Simulation summary

BiSbTe2Se, neutral Se-on-Sb antisite defect (Se_Sb) (next to 1 Se and 5 Te) in a sheet, 20-site supercell by DFT-r2SCAN (remark: doubtful) → electron work function 5.29 eV
francium chromium selenide (FrCrSe2) in R3m, (11-20) face, slab thickness = 3.9 Å by DFT-r2SCAN → electron work function 3.30 eV
barium iridium gold germanide (Ba2IrAuGe) in P4/nmm, (1 1 0) face, slab thickness = 6.5 Å by DFT (LDA) → electron work function 2.12 eV
(1 1 0) intermetallic V8Ir surface in I4/mmm, slab thickness = 18.8 Å by DFT-PBEsol → electron work function 4.86 eV
(1 1 0) intermetallic YRhPdZn surface in F-43m, slab thickness = 6.8 Å by optB86b-vdW → electron work function 3.81 eV
(0 0 1) intermetallic CoNi2Al2 surface in I4/mmm, slab thickness = 14.4 Å by DFT-HSE06 → electron work function 4.71 eV
scandium titanium boride (Sc2TiB6) in P6/mmm, (10-10) face, slab thickness = 18.5 Å by DFT-r2SCAN → electron work function 3.62 eV
(1 1 0) intermetallic Ti4Ag3 surface in I4/mmm, slab thickness = 6.1 Å by r2SCAN+rVV10 → electron work function 4.02 eV
(0 1 0) ordered Ta0.5Nb0.5Au surface in Cmm2, slab thickness = 6.3 Å by DFT-PBEsol → electron work function 4.56 eV
(0 1 0) intermetallic TiCo6Al5 surface in Cmmm, slab thickness = 18.1 Å by BLYP → electron work function 4.48 eV
(1 1 0) intermetallic TaRhCuGa surface in F-43m, slab thickness = 10.8 Å by DFT-PBEsol → electron work function 4.75 eV
(1 0 1) intermetallic La9Ga4 surface in I4/m, slab thickness = 4.7 Å by DFT-r2SCAN → electron work function 2.70 eV
(1 0 0) intermetallic WPtAu surface in P4/nmm, slab thickness = 4.2 Å by BLYP → electron work function 4.51 eV
InSbTe2, S substituting for Te (5-fold site) in a sheet, 1 in 16 by DFT-HSE06 → electron work function 4.02 eV
(0 1 0) intermetallic YHfNi2Al4 surface in Amm2, slab thickness = 10.1 Å by DFT-PBEsol → electron work function 4.20 eV
intermetallic RuRh3, (100) slab, roughly 8 angstroms thick by AM05 → electron work function 4.92 eV